crystal; method; remark; Bader charge on the adsorbate (net) [e]; ΔΦ upon adsorption (1 adsorbate per 1.86 nm²) [eV]; highest harmonic vibrational frequency of the adsorbate [cm⁻¹]
Ir(cyclo[CH2CHCHCHCHCH])(MeCp) adsorbed on Ir(100); rev-vdW-DF2; "a bond is so stretched that an adsorbate may be little more than its pieces; an adsorbate's ring lies on the surface, and has nearly left its metal"; -0.35; -1.16; 3079